Simulation summary

orthorhombic Sr-Au-Bi compound Sr2Au3Bi (Fmmm), neutral interstitial Au, supercell size: 36 atoms, reference: pure elements
functional: PBEsol
formation energy E_f: 0.80 eV

triclinic Se2S (P1), neutral Se antisite on the S site (site 1 of 2), S-rich case, periodic cell with 36 atoms
functional: PET-MAD-S 1.6+D3(BJ) (machine-learned potential)
formation energy E_f: 0.07 eV

orthorhombic ordered Cu2Te0.5Se2.5 (Pmmn), neutral Te vacancy, supercell size: 40 atoms, reference: pure elements
functional: PBEsol
formation energy E_f: 0.62 eV

hexagonal Zr4AlC3 (zirconium aluminum carbide) (P63/mmc), neutral C antisite on the Al site, supercell size: 48 atoms, reference: pure elements
functional: HSE06
remark: doubtful: it includes the strain energy of another functional's geometry
formation energy E_f: 3.13 eV

orthorhombic Co6Ga5Ge (cobalt gallium germanide) (Cmmm), neutral Co vacancy (next to 6 Co, 7 Ga and 1 Ge), supercell size: 36 atoms, reference: pure elements
functional: r2SCAN+rVV10
remark: doubtful: it includes the strain energy of another functional's geometry
formation energy E_f: 0.22 eV

rhombohedral ordered Mg0.5Cd0.5S0.75Se0.25 (R3m), neutral Mg vacancy (next to 3 S and 1 Se), supercell size: 32 atoms, reference: pure elements
functional: LDA
remark: doubtful: it includes the strain energy of another functional's geometry
formation energy E_f: 5.57 eV

triclinic ordered In0.75Al0.25Sb (P-1), neutral H interstitial, supercell size: 32 atoms, reference: pure elements
functional: PET-MAD-S 1.6 (machine-learned potential)
formation energy E_f: 0.68 eV

tetragonal Ti2Mo2N3 (titanium molybdenum nitride) (I4/mmm), neutral N vacancy (next to 4 Mo and 2 Ti), supercell size: 35 atoms, reference: pure elements
functional: r2SCAN+SOC
formation energy E_f: 2.43 eV

cubic Y4O (yttrium oxide) (Pm-3m), neutral Y vacancy (14-fold site), Y-rich case, periodic cell with 35 atoms
functional: r2SCAN
formation energy E_f: 1.64 eV

monoclinic ordered Ga0.5Al0.5As0.75Sb0.25 (Cm), neutral Ga vacancy (site 1 of 4), supercell size: 48 atoms, reference: pure elements
functional: PET-OMat-S+D3(BJ) (machine-learned potential)
formation energy E_f: 3.22 eV

tetragonal ordered CaPt2Ga1.5Al0.5 (P-4m2), neutral interstitial Ca, supercell size: 30 atoms, reference: pure elements
functional: r2SCAN
formation energy E_f: 3.07 eV

tetragonal Pb6CdTe7 (lead cadmium telluride) (I4/mmm), neutral Te vacancy (site 2 of 4), supercell size: 28 atoms, reference: pure elements
functional: mBEEF
remark: doubtful: it includes the strain energy of another functional's geometry
formation energy E_f: 1.99 eV

orthorhombic Ti13Si3 (titanium silicide) (Pmm2), neutral Si vacancy (site 1 of 3), Si-rich case, periodic cell with 32 atoms
functional: MACE-MPA-0 (machine-learned potential)
formation energy E_f: 3.68 eV

Hf4ZrC5 (I4/mmm), neutral Hf vacancy (site 2 of 2), 50-atom cell, from the pure elements
functional: PET-OMAD-S (machine-learned potential)
formation energy E_f: 9.22 eV

trigonal Ti6AuAs2 (titanium gold arsenide) (P31m), neutral As vacancy, supercell size: 27 atoms, reference: pure elements
functional: r2SCAN+SOC
remark: doubtful: it includes the strain energy of another functional's geometry
formation energy E_f: 4.80 eV

NbAuAl (P63/mmc), neutral Nb vacancy, 36-atom cell, from the pure elements
functional: r2SCAN
formation energy E_f: 0.93 eV